DFT results

At the RPBE ΔSCF on r²SCAN+rVV10 geometries level, a Cl atom (bonded to 3 Ru of the surface; one of 3 alike) of reacted PCl3 (split into P (on Ru) and 3 × Cl (on Ru)) on bare (0001)-oriented ruthenium surface (adsorption density 0.99 nm⁻²) (remark: not checked against measurements; other products may be lower) shows a Cl 2p3/2 CLS vs. P-bonded Cl in gas-phase PCl3 (WF of the adsorbate-free surface added) of -2.55 eV.
According to PBEsol ΔSCF on r²SCAN+rVV10 geometries, a Cl atom (bonded to Si; accepting an H bond from O) of intact adsorbed SiH2Cl2 on amorphous Al2O3 with 7.2 OH groups/nm² (adsorption density 0.90 nm⁻²) (remark: not checked against measurements; one small patch, and a learned potential made the glass; the surface is metastable, as it has a lower form; a bond of the surface opens) has a chemical shift ΔEb of the chlorine 2p3/2 binding energy relative to chlorine bonded to silicon in SiH2Cl2 vapour of -1.66 eV.
At the RPBE ΔSCF on r²SCAN+rVV10 geometries level, a Cl atom (bonded to 3 Mo of the surface) of reacted SiMe3Cl (split into C3H9Si (on O) and Cl (on Mo)) on p(2×1)-O/Mo(110) (0.5 ML, threefold hollow) (adsorption density 0.89 nm⁻²) (remark: not checked against measurements; other products may be lower) shows a core-level Cl 2p3/2 binding-energy shift (relative to Cl bonded to Si in gaseous SiMe3Cl, after adding the adsorbate-free surface's work function) of -1.36 eV.
According to PBEsol ΔSCF on r²SCAN+rVV10 geometries, a Cl atom (in ClHHfO; bonded to Hf) of the adsorbed product of the step (O)2HfCl2* + H2O → (O)2HfCl(OH)* + HCl (earlier: HfCl4 binds at O-H and loses Cl as HCl, then the grafted group loses Cl as HCl to another O-H) on surface-hydroxylated m-HfO2(-111) (2.3 OH_t and 2.3 OH_br per nm²) (adsorption density 0.76 nm⁻²) (remark: not checked against measurements; the product may have lower forms) has a chemical shift ΔEb of the chlorine 2p3/2 binding energy relative to chlorine bonded to hafnium in HfCl4 vapour of -1.85 eV.
According to HSE06 ΔSCF on r²SCAN+rVV10 geometries, a Cl atom (bonded to Hf; accepting an H bond from O; Cl-Hf 2.37 Å; one of 2 alike) of intact adsorbed HfCl4 on (101)-oriented α-cristobalite SiO2 with a single-silanol surface concentration of 4.9 × 10¹⁴ cm⁻² (adsorption density 0.61 nm⁻²) (remark: not checked against measurements) has a chemical shift ΔEb of the chlorine 2p3/2 binding energy relative to chlorine bonded to hafnium in HfCl4 vapour of -1.31 eV.
According to r²SCAN ΔSCF on r²SCAN+rVV10 geometries, a Cl atom (in ClMoO2; bonded to Mo) of the adsorbed product of the step MoO2Cl2 → MoO2Cl* + Cl* on bare Ir(111) (coverage 0.98 per nm²) (remark: not checked against measurements; the product may have lower forms) has a Cl 2p3/2 CLS vs. Mo-bonded Cl in gas-phase MoO2Cl2 (WF of the adsorbate-free surface added) of -2.54 eV, a Cl 2p3/2 BE shift, initial-state part (adsorbate-free surface WF added, reference: Cl bonded to Mo in gas-phase MoO2Cl2) of -0.21 eV and a Cl 2p3/2 BE shift due to final-state effects, referenced to Cl bound to Mo in MoO2Cl2 vapor (WF of the adsorbate-free surface added to the BE) of -2.33 eV.
At the PBEsol ΔSCF on r²SCAN+rVV10 geometries level, a Cl atom (bonded to Hf) of intact adsorbed HfCl4 on pristine surface of amorphous InGaZnO4 (adsorption density 0.86 nm⁻²) (remark: not checked against measurements; one small patch, and a learned potential made the glass) shows a chemical shift ΔEb of the chlorine 2p3/2 binding energy relative to chlorine bonded to hafnium in HfCl4 vapour of -1.89 eV.
At the r²SCAN ΔSCF on r²SCAN+rVV10 geometries level, a Cl atom (bonded to Si of the surface) of reacted BCl3 (split into BCl2HO (with OH from the slab, with no bond to the surface) and Cl (on Si)) on OH/H-terminated Si(100)-(2×1) (one of each per dimer, all OH on the same side of the dimer row) (adsorption density 0.85 nm⁻²) (remark: not checked against measurements; other products may be lower) shows a chemical shift ΔEb of the chlorine 2p3/2 binding energy relative to chlorine bonded to boron in BCl3 vapour of -3.26 eV, an initial-state contribution to the Cl 2p3/2 core-level shift relative to Cl bonded to B in gas-phase BCl3 of -0.96 eV and a core-hole screening part of the Cl 2p3/2 CLS relative to Cl bonded to B in an isolated BCl3 molecule of -2.30 eV.